Calculated properties

r2SCAN+U+rVV10 shifted to the HSE06 gap run on Br8 Hg2 K2 Ni1 (space group No. 12) finished: refractive index at long wavelengths = 1.98, electronic permittivity = 3.94, refractive index at 589 nm = 2.06, birefringence at long wavelengths = 0.261, birefringence at 589 nm = 0.303, onset of direct absorption at 1 per μm = 3.16 eV
r2SCAN+U shifted to the HSE06 gap run on Ce1 F4 Na1 (space group No. 141) finished: refractive index at long wavelengths = 1.46, electronic permittivity = 2.14, refractive index at 589 nm = 1.47, birefringence at long wavelengths = 0.014, birefringence at 589 nm = 0.015, Abbe number = 97
r2SCAN+U+rVV10 shifted to the HSE06 gap run on KMnH2Cl8 (space group P-1) finished: refractive index at long wavelengths = 2.09, electronic permittivity = 4.40, refractive index at 589 nm = 1.94, birefringence at long wavelengths = 0.463, birefringence at 589 nm = 0.378, onset of direct absorption at 1 per μm = 1.39 eV
r2SCAN+rVV10 shifted to the HSE06 gap run on Cr1 F2 O2 (space group No. 12) finished: refractive index at long wavelengths = 1.85, electronic permittivity = 3.52, refractive index at 589 nm = 1.95, birefringence at long wavelengths = 0.693, birefringence at 589 nm = 0.910, onset of direct absorption at 1 per μm = 3.20 eV
r2SCAN+U shifted to the HSE06 gap run on KNiCoF6 (space group C2) finished: refractive index at long wavelengths = 1.50, electronic permittivity = 2.25, refractive index at 589 nm = 1.53, birefringence at long wavelengths = 0.052, birefringence at 589 nm = 0.068, Abbe number = 17
r2SCAN shifted to the HSE06 gap run on O6 Ra2 Ru1 Yb1 (space group No. 225) finished: refractive index at long wavelengths = 2.32, electronic permittivity = 5.38, refractive index at 589 nm = 2.56, onset of direct absorption at 1 per μm = 2.28 eV, calculated onset above band gap = 0.05 eV, onset of direct absorption at 10 per μm = 2.45 eV
r2SCAN shifted to the HSE06 gap run on Ca1 O6 Pu1 Ra2 (space group No. 12) finished: refractive index at long wavelengths = 2.01, electronic permittivity = 4.03, refractive index at 589 nm = 2.06, birefringence at long wavelengths = 0.028, birefringence at 589 nm = 0.040, Abbe number = 26
r2SCAN shifted to the HSE06 gap run on Na3Cr2NpSe6 (space group C2/m) finished: refractive index at long wavelengths = 2.84, electronic permittivity = 8.12, refractive index at 589 nm = 2.48, birefringence at long wavelengths = 0.533, birefringence at 589 nm = 0.226, onset of direct absorption at 1 per μm = 1.36 eV